Computed values

When the band of the O-H stretch of OH bonded to Si (one mode per cell) at the reacting site after the step H2O(g) → OH* + H* (at the two atoms of one dimer (bare Si and bare Si)) on bare Si(001)-2×1 (cell area 2.4 nm²) is calculated with r2SCAN+rVV10 (remark: the product may have lower forms), the mean bond distance of the stretching bonds is 0.962 Å and the longitudinal Cartesian force constant between the bonded atoms is 49.6 eV/Å².
We ran r2SCAN+rVV10 on the band of the O-H stretch of OH bonded to Si (2 modes per cell) at the reacting site before the step O-H* + SiMe3Cl → O-SiMe2Cl* + CH4 on amorphous SiO2 with 4.1 OH/nm² (cell area 1.5 nm²) (remark: one small patch, and a learned potential made the glass) and found that its mean bond distance of the stretching bonds is 0.959 Å and its longitudinal Cartesian force constant between the bonded atoms is 50.8 eV/Å².